Calculated properties

Formula & System & Method & Remark & Log10 of the prefactor of the reaction from the adsorbed state in s⁻¹ (250 °C) & Log10 of the rate constant of the reaction from the adsorbed state in s⁻¹ (250 °C) \\
\hline
dried amorphous SiO$_2$ with 1.4 × 10¹⁴ free OH/cm² and strained, exposed surface Si & reaction MoOCl4 → MoOCl4* (with its Mo=O added across a bond of the surface's Si, which opens), 1.45 nm² surface unit cell, gas-phase pressure of 10 Pa & transition-state theory on r2SCAN+rVV10 & this method missed its lab check on sticking probabilities; one patch of a glass that a learned potential made; the slab has a lower form; with estimated vibrations & 13.0 & 7.7 \\